Computed values

r2SCAN meta-GGA run on KTaO3 (Pm-3m, No. 221), cubic perovskite, uniaxial tensile stress along [110], all other stress components zero (remark: run without spin, though a magnetic state lies lower at the highest stress; past the first instability in r2SCAN) finished: lowest phonon frequency (over a small supercell's wavevectors without the translations, negative if imaginary, at 32.5% tensile strain) = -19.52 THz
r2SCAN meta-GGA run on InAs (F-43m, No. 216), uniaxial deformation normal to the (111) planes, Poisson effect suppressed finished: lowest phonon frequency (over a small supercell's wavevectors without the translations, negative if imaginary, at 15% tensile strain) = 1.37 THz
r2SCAN meta-GGA run on InSb (F-43m, No. 216), under (111)[-1-12] shear, all other stress components relaxed finished: lowest phonon frequency (over a small supercell's wavevectors without the translations, negative if imaginary, at 28% shear strain) = 0.64 THz